r2SCAN+U gives orthorhombic CaV₂O(PO₄)₂ (Pnma) (temperature: 600 K) a phonon thermal conductivity along the a axis of 1.6 W/mK, a LTC along the b-axis of 1.8 W/mK and a lattice thermal conductivity κ_l in the c direction of 1.0 W/mK.
r2SCAN + spin-orbit coupling gives holes in CaLa2Ta2N6 (I4/mmm) (remark: The undoped crystal's own electrons and holes change the coefficient by 10 μV/K or more up to 10¹⁸ per cm³ at 300 K, up to 10¹⁹ at 600 K and up to 10²⁰ at 900 K, and the second set's often at heavier doping and lower temperature too. Those values, of which some even have their sign reversed, hang on the gap, and on giving electrons and holes the same relaxation time. r2SCAN usually makes a gap too narrow. HSE06 gives these bands a gap of 0.78 eV) a thermopower at room temperature for a doping level of 1e+18 cm⁻³ of 477 μV/K, a thermopower at room temperature for a doping level of 1e+19 cm⁻³ of 324 μV/K, a thermopower at room temperature for a doping level of 1e+20 cm⁻³ of 129 μV/K and a thermopower at room temperature for a doping level of 1e+21 cm⁻³ of 36 μV/K.